When SnVTa$_2$Se$_8$ in P3m1, #156 is calculated with PBEsol+DMFT, the largest lasting magnetic moment of any d shell in the paramagnetic regime is 1.251 Bohr magnetons, the maximum equal-time d-shell moment is 2.147 Bohr magnetons and the effective mass enhancement is 1.757. When C$_{16}$Co$_3$CrNO$_{14}$ in P2$_1$/m, #11 (at a pressure of 6 GPa) is calculated with HLE17, the calculated band-gap energy is 1.50 eV.